Computed values

crystal; space group; case; theory; remark; result
Rb2LiTbCl6; Fm-3m; -; HSE06; 4f levels left out; calculated smallest direct gap 6.41 eV
SnZnAg2Te4; I-4; wavelength: 840, thickness: 500, diameter: 5, bias: 0, gap: HSE06, bands: semilocal, electron mobility: 2000, hole mobility: 100; a device simulation on DFT inputs; with an input set by hand; "electron mobility in the photodiode 2000.0 cm2/V·s; hole mobility in the photodiode 100.0 cm2/V·s"